DFT results

- LiNd2HO3 (Immm): r²SCAN ν of the strongest IR band 296 cm^-1, intensity of the strongest IR band 1244 km/mol, sum of infrared (IR) band intensities 7417 km/mol, ω_LO,max 1468 cm^-1